Simulation summary

## wurtzite-type AlN with lanthanum substituted on 33.3% of the cation sites, (0001) film at +3% biaxial strain, one quasi-random Al32La16N48 cell, single domain
r2SCAN results
remark: the same calculation in r2SCAN+rVV10 missed its lab check
out-of-plane d33,f of a substrate-clamped film: 6.98 pm/V

## wurtzite-type GaN with lutetium substituted on 8.33% of the cation sites, (0001) film at -3% biaxial strain, one quasi-random Ga44Lu4N48 cell, single domain
r²SCAN+rVV10 results
remark: this method missed its lab check
out-of-plane d33,f of a substrate-clamped film: 1.22 pm/V

## wurtzite AlN co-doped with Zn (16.7% of cation sites) and Zr (16.7% of cation sites), (0001) film at -3% biaxial strain, one quasi-random Al32Zn8Zr8N48 cell, single domain
r²SCAN+rVV10 results
remark: this method missed its lab check
out-of-plane d33,f of a substrate-clamped film: 4.11 pm/V

## polar orthorhombic HfO2 with Ce substituting for 6.25% of the cations, (001) film at -1% biaxial strain, one quasi-random Hf30Ce2O64 cell, single domain, axis 1 the long one and 3 along the polarization as counted from fluorite
r2SCAN results
remark: not checked against measurements
out-of-plane d33,f of a substrate-clamped film: -2.52 pm/V

## polar orthorhombic (Pca21) ZrO2 with Zn on 3.12% of the cation sites and compensating vacancies on 1.56% of the O sites, (111) film at -2% biaxial strain, one quasi-random Zr31ZnO63 cell, single domain, axis 1 the long one and 3 along the polarization as counted from fluorite
LDA results
remark: not checked against measurements
out-of-plane d33,f of a substrate-clamped film: -3.73 pm/V

## wurtzite-type GaN with indium substituted on 33.3% of the cation sites, (0001) film at +2% biaxial strain, one quasi-random Ga32In16N48 cell, single domain
r²SCAN+rVV10 results
remark: this method missed its lab check
out-of-plane d33,f of a substrate-clamped film: 4.38 pm/V

## polar orthorhombic (Pca21) Hf0.5Zr0.5O2 with Ga on 12.5% of the cation sites and compensating vacancies on 3.12% of the O sites, (001) film at 0% biaxial strain, one quasi-random Hf14Zr14Ga4O62 cell, single domain, axis 1 the long one and 3 along the polarization as counted from fluorite
LDA results
remark: not checked against measurements
out-of-plane d33,f of a substrate-clamped film: -3.98 pm/V

## wurtzite GaN co-doped with Ca (8.33% of cation sites) and Hf (8.33% of cation sites), (0001) film at -2% biaxial strain, one quasi-random Ga40Ca4Hf4N48 cell, single domain
PBEsol results
remark: the same calculation in r2SCAN+rVV10 missed its lab check
out-of-plane d33,f of a substrate-clamped film: 2.23 pm/V

## polar orthorhombic (Pca21) Hf0.5Zr0.5O2 with La on 12.5% of the cation sites and compensating vacancies on 3.12% of the O sites, (111) film at 0% biaxial strain, one quasi-random Hf14Zr14La4O62 cell, single domain, axis 1 the long one and 3 along the polarization as counted from fluorite
PBEsol results
remark: not checked against measurements; functionals disagree widely
out-of-plane d33,f of a substrate-clamped film: -1.85 pm/V

## polar orthorhombic ZrO2 with Ce substituting for 6.25% of the cations, (111) film at 0% biaxial strain, one quasi-random Zr30Ce2O64 cell, single domain, axis 1 the long one and 3 along the polarization as counted from fluorite
r²SCAN+rVV10 results
remark: not checked against measurements
out-of-plane d33,f of a substrate-clamped film: -2.90 pm/V

## wurtzite GaN with Y on 8.33% of the cation sites, (0001) film at 0% biaxial strain, one quasi-random Ga44Y4N48 cell, single domain
LDA results
remark: the same calculation in r2SCAN+rVV10 missed its lab check
out-of-plane d33,f of a substrate-clamped film: 3.52 pm/V

## wurtzite AlN co-doped with Mg (16.7% of cation sites) and Si (16.7% of cation sites), (0001) film at +2% biaxial strain, one quasi-random Al32Mg8Si8N48 cell, single domain
PBEsol results
remark: the same calculation in r2SCAN+rVV10 missed its lab check
out-of-plane d33,f of a substrate-clamped film: 7.30 pm/V

## wurtzite-type GaN with gadolinium substituted on 33.3% of the cation sites, (0001) film at -2% biaxial strain, one quasi-random Ga32Gd16N48 cell, single domain
r²SCAN+rVV10 results
remark: this method missed its lab check
out-of-plane d33,f of a substrate-clamped film: 3.96 pm/V

## polar orthorhombic (Pca2_1) HfO2, Al on 6.25% of cation sites, Si on 3.12% of cation sites, compensating O vacancies on 1.56% of O sites, stress-free, one quasi-random Hf29Al2SiO63 cell, single domain, axis 1 the long one and 3 along the polarization as counted from fluorite
r2SCAN results
remark: not checked against measurements
effective piezoelectric coefficient d33,f of a clamped film along c: -4.60 pm/V

## wurtzite AlN co-doped with Mg (8.33% of cation sites) and Hf (8.33% of cation sites), (0001) film at -1% biaxial strain, one quasi-random Al40Mg4Hf4N48 cell, single domain
r²SCAN+rVV10 results
remark: this method missed its lab check
out-of-plane d33,f of a substrate-clamped film: 5.06 pm/V

## wurtzite-type ZnO with magnesium substituted on 33.3% of the cation sites, (0001) film at +2% biaxial strain, one quasi-random Zn32Mg16O48 cell, single domain
PBEsol results
remark: the same calculation in r2SCAN+rVV10 missed its lab check
out-of-plane d33,f of a substrate-clamped film: 12.39 pm/V

## polar orthorhombic (Pca21) HfO2 with In on 6.25% of the cation sites and compensating vacancies on 1.56% of the O sites, (111) film at 0% biaxial strain, one quasi-random Hf30In2O63 cell, single domain, axis 1 the long one and 3 along the polarization as counted from fluorite
PBEsol results
remark: not checked against measurements
out-of-plane d33,f of a substrate-clamped film: -1.66 pm/V

## wurtzite AlN doped with La (16.7% of all cation sites), with the dopants filling adjacent c-planes in sequence, stress-free, Al40La8N48 cell, single domain
r²SCAN+rVV10 results
remark: this method missed its lab check
effective piezoelectric coefficient d33,f of a clamped film along c: 4.73 pm/V

## HfO2 (Pca2₁), (101) film at +3% biaxial strain, single domain, axis 1 the long one and 3 along the polarization as counted from fluorite
r2SCAN results
remark: not checked against measurements; functionals disagree widely
out-of-plane d33,f of a substrate-clamped film: -3.30 pm/V

## wurtzite-type GaN with lanthanum substituted on 8.33% of the cation sites, (0001) film at +3% biaxial strain, one quasi-random Ga44La4N48 cell, single domain
PBEsol results
remark: the same calculation in r2SCAN+rVV10 missed its lab check
out-of-plane d33,f of a substrate-clamped film: 4.68 pm/V

## wurtzite AlN co-doped with Ca (16.7% of cation sites) and Si (16.7% of cation sites), (0001) film at +3% biaxial strain, one quasi-random Al32Ca8Si8N48 cell, single domain
r2SCAN results
remark: the same calculation in r2SCAN+rVV10 missed its lab check
out-of-plane d33,f of a substrate-clamped film: 6.49 pm/V

## polar orthorhombic (Pca21) ZrO2 with Y on 6.25% of the cation sites and compensating vacancies on 1.56% of the O sites, (111) film at -3% biaxial strain, one quasi-random Zr30Y2O63 cell, single domain, axis 1 the long one and 3 along the polarization as counted from fluorite
PBEsol results
remark: not checked against measurements
out-of-plane d33,f of a substrate-clamped film: -6.51 pm/V

## polar orthorhombic (Pca21) ZrO2 with La on 6.25% of the cation sites and compensating vacancies on 1.56% of the O sites, (111) film at +1% biaxial strain, one quasi-random Zr30La2O63 cell, single domain, axis 1 the long one and 3 along the polarization as counted from fluorite
LDA results
remark: not checked against measurements
out-of-plane d33,f of a substrate-clamped film: -1.33 pm/V

## polar orthorhombic (Pca21) ZrO2 with Bi on 12.5% of the cation sites and compensating vacancies on 3.12% of the O sites, stress-free, one quasi-random Zr28Bi4O62 cell, single domain, axis 1 the long one and 3 along the polarization as counted from fluorite
PBEsol results
remark: not checked against measurements
effective piezoelectric coefficient d33,f of a clamped film along c: -7.30 pm/V